| compound | symmetry | theory | result |
|---|---|---|---|
| Li2BrCl | P3m1 | r²SCAN shifted to the HSE06 gap | refractive index at long wavelengths 1.62; electronic permittivity 2.64; refractive index at 589 nm 1.65; birefringence at long wavelengths 0.006; birefringence at 589 nm 0.006; Abbe number 45 |
| Sr2BiSbO6 | C2/m | r²SCAN shifted to the HSE06 gap + SOC | refractive index at long wavelengths 2.13; electronic permittivity 4.56; refractive index at 589 nm 2.23; birefringence at long wavelengths 0.056; birefringence at 589 nm 0.064; Abbe number 15 |
| Bi13O20 | I23 | r²SCAN shifted to the HSE06 gap | refractive index at long wavelengths 2.35; electronic permittivity 5.54; refractive index at 589 nm 2.48; onset of direct absorption at 1 per μm 2.50 eV; calculated onset above band gap 0.97 eV; onset of direct absorption at 10 per μm 4.18 eV |
| AcPdI | R-3m | r²SCAN+rVV10 shifted to the HSE06 gap | refractive index at long wavelengths 4.22; electronic permittivity 17.8; refractive index at 589 nm 2.65; birefringence at long wavelengths 1.684; birefringence at 589 nm 0.167; onset of direct absorption at 1 per μm 0.62 eV |
| Pb3P6O6N8 | P-3 | r²SCAN shifted to the HSE06 gap | refractive index at long wavelengths 2.09; electronic permittivity 4.35; refractive index at 589 nm 2.13; birefringence at long wavelengths 0.028; birefringence at 589 nm 0.030; Abbe number 33 |
| Lu3O2F5 | Pnma | r²SCAN shifted to the HSE06 gap | refractive index at long wavelengths 1.72; electronic permittivity 2.97; refractive index at 589 nm 1.74; birefringence at long wavelengths 0.026; birefringence at 589 nm 0.027; Abbe number 75 |
| SrCrF6 | Fm-3m | r²SCAN+U shifted to the HSE06 gap | refractive index at long wavelengths 1.44; electronic permittivity 2.06; refractive index at 589 nm 1.45; Abbe number 33; onset of direct absorption at 1 per μm 3.37 eV; calculated onset above band gap 0.14 eV |
| C20H28N6O6 | P-1 | r²SCAN+rVV10 shifted to the HSE06 gap | refractive index at long wavelengths 1.68; electronic permittivity 2.82; refractive index at 589 nm 1.71; birefringence at long wavelengths 0.286; birefringence at 589 nm 0.314; Abbe number 33 |
| Y12SnSi4S28 | P1 | r²SCAN shifted to the HSE06 gap | refractive index at long wavelengths 2.53; electronic permittivity 6.38; refractive index at 589 nm 2.67; birefringence at long wavelengths 0.011; birefringence at 589 nm 0.007; onset of direct absorption at 1 per μm 2.74 eV |
| UWO5 | P2221 | r²SCAN+U shifted to the HSE06 gap | refractive index at long wavelengths 2.44; electronic permittivity 5.95; refractive index at 589 nm 2.19; birefringence at long wavelengths 0.240; birefringence at 589 nm 0.552; onset of direct absorption at 1 per μm 1.17 eV |
| Cs2Hg2NiBr8 | P-1 | r²SCAN+U+rVV10 shifted to the HSE06 gap | refractive index at long wavelengths 1.93; electronic permittivity 3.73; refractive index at 589 nm 2.00; birefringence at long wavelengths 0.227; birefringence at 589 nm 0.267; onset of direct absorption at 1 per μm 3.07 eV |
| Cs2RbYF6 | P-1 | r²SCAN shifted to the HSE06 gap | refractive index at long wavelengths 1.47; electronic permittivity 2.15; refractive index at 589 nm 1.47; birefringence at long wavelengths 0.002; birefringence at 589 nm 0.002; Abbe number 87 |